[r²SCAN on HSE06 geometries] alpha-quartz SiO2, complex formed by a Ge substitutional on Si and a C substitutional on O, charge 0, spin 1, about C1 symmetry, nucleus: O with 1 Si at 1.61 Å and 1 Ge at 1.74 Å, 2.96 Å from the atom with the most spin: e²qQ/h for ¹⁷O = -6.15 MHz, ∫(ρ↑ − ρ↓) dV over the atom's Voronoi cell = 0.035 electrons
[HSE06] monoclinic HfO2 in P2_1/c, #14, W at an interstitial site, charge -1, spin 1/2, about C1 symmetry, nucleus: O with 3 Hf at 2.13 to 2.21 Å and 1 W at 2.14 Å, 2.14 Å from the atom with the most spin (remark: the sign means little, as η is near 1): e²qQ/h for ¹⁷O = -2.64 MHz, electric field gradient asymmetry parameter = 0.98